Relaxed structures from a DFT study of cleavage through a sheet of O on Si sites in the (111) plane of CoSi2 (Fm-3m); fluorite-type structure, 2.05 O per nm² or 1 per 4 primitive cells of the plane, neutral cell, cut between atomic planes 1.53 Å apart, with Si outermost on both sides

They can include metastable forms, forms that only their symmetry keeps from distorting, and reference structures, such as a clean host or a free molecule. Many lattices were held, and may come from another functional. Learned potentials proposed many of the starting structures, and made any amorphous part.

A slab (16 Co, 1 O and 31 Si atoms), relaxed in r2SCAN with the first 16 atoms held:
48
Lattice="7.5133 0 0 3.7567 6.5068 0 0 0 23.2" pbc="T T F"
Co 3.757 2.169 10.084
Co 7.513 2.169 10.084
Co 5.635 5.423 10.084
Co 9.392 5.423 10.084
Si 0 0 10.851
Si 3.757 0 10.851
Si 1.878 3.254 10.851
Si 5.635 3.254 10.851
Si 3.757 2.169 12.385
Si 7.513 2.169 12.385
Si 5.635 5.423 12.385
Si 9.392 5.423 12.385
Co 0 0 13.151
Co 3.757 0 13.151
Co 1.878 3.254 13.151
Co 5.635 3.254 13.151
Si 0.008 0.005 6.383
Si 3.764 0.007 6.384
Si 1.888 3.257 6.384
Si 5.642 3.258 6.38
Co 1.889 1.091 7.03
Co 5.646 1.09 7.025
Co 3.767 4.345 7.025
Co 7.524 4.344 7.032
Si 3.768 2.176 7.794
Si 7.521 2.175 7.786
Si 5.644 5.426 7.786
Si 9.4 5.427 7.784
Si 1.883 1.088 9.327
Si 5.631 1.088 9.322
Si 3.757 4.333 9.322
Si 7.513 4.338 9.323
Si 1.877 1.084 13.883
Si 5.646 1.074 13.883
Si 7.533 4.349 13.909
Si 3.753 4.353 13.883
Si 9.32 3.222 15.414
Si 5.671 3.275 15.422
Si 7.45 6.46 15.414
Si 11.206 6.47 15.459
Co 1.8 1.04 16.139
Co 5.56 1.06 16.185
Co 3.697 4.286 16.185
Co 7.465 4.31 16.239
O 4.536 2.619 16.529
Si 7.523 2.137 16.807
Si 5.612 5.447 16.807
Si 9.384 5.418 16.755

A periodic cell of the crystal with a sheet of the guest (Co16Si31O), relaxed in r2SCAN with its height free:
{"group": "R3m", "cell": {"a": 7.513, "c": 36.625}, "sites": [["Co", "3a", 0, 0, 0.0413], ["Co", "3a", 0, 0, 0.2952], ["Co", "3a", 0, 0, 0.5415], ["Co", "3a", 0, 0, 0.7907], ["Co", "9b", 0.0001, 0.5001, 0.792], ["Co", "9b", 0.0076, 0.5038, 0.0407], ["Co", "9b", 0.1669, 0.3339, 0.6244], ["Co", "9b", 0.1674, 0.3348, 0.8755], ["O", "3a", 0, 0, 0.3558], ["Si", "3a", 0, 0, 0.1044], ["Si", "3a", 0, 0, 0.2312], ["Si", "3a", 0, 0, 0.479], ["Si", "3a", 0, 0, 0.6039], ["Si", "3a", 0, 0, 0.7274], ["Si", "3a", 0, 0, 0.8543], ["Si", "3a", 0, 0, 0.9785], ["Si", "9b", 0.0002, 0.5001, 0.2285], ["Si", "9b", 0.0003, 0.5002, 0.8547], ["Si", "9b", 0.0007, 0.5004, 0.4792], ["Si", "9b", 0.001, 0.5005, 0.1038], ["Si", "9b", 0.005, 0.5025, 0.7296], ["Si", "9b", 0.1668, 0.3336, 0.6873], ["Si", "9b", 0.1681, 0.3361, 0.9383], ["Si", "9b", 0.1701, 0.3403, 0.3114]]}

A periodic cell of the crystal with a sheet of the guest (16 Co, 1 O and 31 Si atoms), relaxed in r2SCAN with its height free:
48
Lattice="7.5133 0 0 3.7567 6.5068 0 -3.7567 -2.1689 12.2488" pbc="T T T"
Si -0.041 0.018 0.809
Si 3.715 0.019 0.796
Si 1.856 3.278 0.836
Si 5.574 3.278 0.836
Co 1.83 1.107 1.554
Co 5.601 1.107 1.554
Co 3.715 4.365 1.554
Co 7.472 4.373 1.552
Si 3.715 2.183 2.298
Si 7.472 2.198 2.291
Si 5.594 5.444 2.299
Si 9.35 5.444 2.299
Si 7.472 4.328 3.829
Si 1.836 1.072 3.859
Si 5.594 1.072 3.859
Si 3.715 4.329 3.857
Co 3.715 2.156 4.595
Co 7.472 2.159 4.593
Co 5.6 5.404 4.598
Co 9.343 5.404 4.598
Si -0.041 -0.02 5.359
Si 3.715 -0.012 5.362
Si 1.84 3.236 5.354
Si 5.59 3.236 5.354
Si -1.923 -1.121 6.898
Si 1.84 -1.121 6.898
Si -0.041 2.119 6.89
Si 3.715 2.137 6.893
Co -0.041 -0.057 7.675
Co 3.715 -0.03 7.676
Co 1.836 3.205 7.662
Co 5.595 3.205 7.662
Si 1.811 1.034 8.403
Si 5.62 1.034 8.403
Si 3.715 4.292 8.444
Si 7.472 4.273 8.414
Si 3.715 -0.106 9.89
Si -0.041 0.028 10.009
Si 1.811 3.297 9.959
Si 5.62 3.297 9.959
Co 3.715 4.36 10.74
Co 1.811 1.12 10.76
Co 5.62 1.12 10.76
O 3.715 1.272 10.83
Co 7.472 4.364 10.756
Si -1.894 -1.107 11.51
Si 1.811 -1.107 11.51
Si -0.041 2.156 11.487
